Simulation summary

[r2SCAN] magnesium cadmium oxide MgCdO2 in R3m, rhombohedral: energy relative to the R-3m phase = 96.64 meV atom⁻¹
[r2SCAN+D3(BJ)] zirconium selenide ZrSe2 in P63/mmc, hexagonal: energy relative to the R-3m phase = 159.0 meV atom⁻¹
[mBEEF] 2H delafossite CuGaO2: energy relative to the R-3m phase = 0.90 meV atom⁻¹
[HSE06] B1 Se1 in Fm-3m, cubic (remark: doubtful: it includes the strain energy of another functional's geometry): energy relative to the R-3m phase = 1252 meV atom⁻¹
[rev-vdW-DF2] P1 Si1 in R3m, rhombohedral: energy relative to the R-3m phase = -1.93 meV atom⁻¹
[HISS] yttrium carbide Y2C in P63/mmc, hexagonal (remark: doubtful: it includes the strain energy of another functional's geometry): energy relative to the R-3m phase = 40.83 meV atom⁻¹
[LDA] Mg2 S1 Se1 in P-4m2, tetragonal: energy relative to the R-3m phase = 64.76 meV atom⁻¹
[r2SCAN] magnesium hafnium nitride MgHfN2 in I41/amd, tetragonal: energy relative to the R-3m phase = -13.03 meV atom⁻¹
[LDA] Ba2SeTe in P4/mmm: energy relative to the R-3m phase = 25.56 meV atom⁻¹
[RPA@r2SCAN] scandium gold sulfide ScAuS2 in P3m1, trigonal: energy relative to the R-3m phase = 141.4 meV atom⁻¹
[SCAN+rVV10] 2H-AgAlO2: energy relative to the R-3m phase = 0.05 meV atom⁻¹
[WC] calcium magnesium selenide CaMgSe2 in R3m, rhombohedral (remark: doubtful: it includes the strain energy of another functional's geometry): energy relative to the R-3m phase = 71.12 meV atom⁻¹
[r2SCAN] silver aluminum sulfide AgAlS2 in R3m, rhombohedral: energy relative to the R-3m phase = 34.99 meV atom⁻¹
[PBEsol] calcium magnesium sulfide CaMgS2 in Cmcm, orthorhombic: energy relative to the R-3m phase = 76.87 meV atom⁻¹
[SevenNet-l3i5 (machine-learned potential)] silver rhodium sulfide AgRhS2 in P3m1, trigonal: energy relative to the R-3m phase = 62.24 meV atom⁻¹